DFT results

DFT-HSE06 gives Al on Ga's site next to a vacancy of Zn in InGaZnO4 (space group P2/m) (an ordered alloy) (remark: the host may rearrange around Al_Ga–v_Zn(0); Al_Ga–v_Zn can rearrange into a lower defect; the host may rearrange around v_Zn(0)) a binding energy Eb (neutral defects, energy released on pairing) of 0.04 eV.
DFT-r2SCAN predicts that W on Hf's site next to a vacancy of Hf in monoclinic HfO2 (space group P21/c) (remark: W_Hf–v_Hf can rearrange into a lower defect; v_Hf(-4) may not be converged) has a binding energy Eb (W_Hf•• + v_Hf′′′′ ⇌ (W_Hf–v_Hf)′′, energy released on pairing) of 2.43 eV and a binding energy Eb (W_Hf• + v_Hf′′′′ ⇌ (W_Hf–v_Hf)′′′, energy released on pairing) of 1.34 eV.
PBE0 gives the complex formed by a missing Ga atom and F incorporated on the O sublattice in β-Ga2O3 (remark: v_Ga can rearrange into a lower defect) a binding energy Eb (F_O• + v_Ga× ⇌ (F_O–v_Ga)•, energy released on pairing) of 0.82 eV, a binding energy Eb (F_O• + v_Ga′ ⇌ (F_O–v_Ga)×, energy released on pairing) of 1.19 eV and a binding energy Eb (F_O• + v_Ga′′′ ⇌ (F_O–v_Ga)′′, energy released on pairing) of 2.11 eV.
DFT-HSE06 gives the complex formed by Hf incorporated on the Al sublattice and Ge incorporated on the Al sublattice in sapphire (Al2O3) (remark: some electrons of Ge_Al–Hf_Al(-4) may be the host's own; Ge_Al–Hf_Al(-4) may not be converged; the host may rearrange around Ge_Al–Hf_Al(-4); some electrons of Ge_Al(-3) may be the host's own) a binding energy Eb (Ge_Al′′′ + Hf_Al′ ⇌ (Ge_Al–Hf_Al)′′′′, energy released on pairing) of 1.34 eV.
DFT-HSE06 predicts that the complex formed by Y incorporated on the Zr sublattice and F incorporated on the O sublattice in HfO4Zr (space group Pc) (an ordered alloy) has a binding energy Eb (F_O• + Y_Zr× ⇌ (F_O–Y_Zr)•, energy released on pairing) of 0.28 eV, a binding energy Eb (F_O• + Y_Zr′ ⇌ (F_O–Y_Zr)×, energy released on pairing) of 0.40 eV and a binding energy Eb (F_O′ + Y_Zr′ ⇌ (F_O–Y_Zr)′′, energy released on pairing) of 0.12 eV.
DFT-r2SCAN gives the complex formed by Si incorporated on the Zr sublattice and Sc incorporated on the Zr sublattice in baddeleyite (O2Zr) (remark: the host may rearrange around Sc_Zr–Si_Zr(+1)) a binding energy Eb (Sc_Zr× + Si_Zr• ⇌ (Sc_Zr–Si_Zr)•, energy released on pairing) of 0.32 eV.
DFT-HSE06 gives the complex formed by Y incorporated on the Al sublattice and C incorporated on the N sublattice in w-AlN (remark: C_N–Y_Al(+4) may not be converged; C_N(+4) may not be converged) a binding energy Eb (C_N•••• + Y_Al× ⇌ (C_N–Y_Al)••••, energy released on pairing) of 1.39 eV.
DFT-HSE06 predicts that the complex formed by a native N interstitial and Sn incorporated on the Ga sublattice in alpha-GaN has a binding energy Eb (Sn_Ga• + N_i• ⇌ (Sn_Ga–N_i)••, energy released on pairing) of -0.90 eV, a binding energy Eb (Sn_Ga• + N_i× ⇌ (Sn_Ga–N_i)•, energy released on pairing) of -0.23 eV and a binding energy Eb (Sn_Ga• + N_i′ ⇌ (Sn_Ga–N_i)×, energy released on pairing) of 0.53 eV.